regular Zn–O bond near the interface between amorphous InGaZnO4 and amorphous SiO2 on top of it (0.6 Å into the amorphous SiO2 from interface 1, total charge 0, reaction: Zn-O + H2 → Zn-H + H-O) was studied in r2SCAN+rVV10 + transition-state theory with a kT/h prefactor (remark: one path at one site in one model; not checked against measurements), where its base-10 logarithm of the zero-point-corrected forward rate in s⁻¹ at 125 °C equals -18.9, its base-10 logarithm of the zero-point-corrected forward rate in s⁻¹ at 400 °C equals -5.7, its common logarithm of the zero-point-corrected back-reaction rate in s⁻¹ at 125 °C equals 9.9 and its common logarithm of the zero-point-corrected back-reaction rate in s⁻¹ at 400 °C equals 11.4.

SiH2(NEt2)2 adsorbed on bare W(110) (non-dissociative adsorption, θ = 0.67 nm⁻²) was studied in vdW-DF2 (remark: at best metastable, as a reacted form is lower in r2SCAN+rVV10), where its closest bonding distance of adsorbate Si to surface W equals 2.62 angstrom.

the gas-phase reaction Nb(CH3)3Cl2 → Nb(CH2)(CH3)Cl2 + CH4 was studied in PBE0-D3(BJ), where its imaginary frequency of the transition state (magnitude) equals 1239 cm-1, its breaking C-H bond distance at the TS equals 1.465 angstrom, its breaking Nb-C bond distance at the TS equals 2.388 angstrom and its C–H distance in the transition state, forming bond equals 1.495 angstrom.

an isolated pair of neutral Zn and Sn atoms (lowest electronic state found, head-on collision, by centre-of-mass energy) was studied in scalar-relativistic r2SCAN (remark: not checked against measurements), where its distance of closest approach at 1000 eV equals 0.631 angstrom and its distance of closest approach at 3000 eV equals 0.4553 angstrom.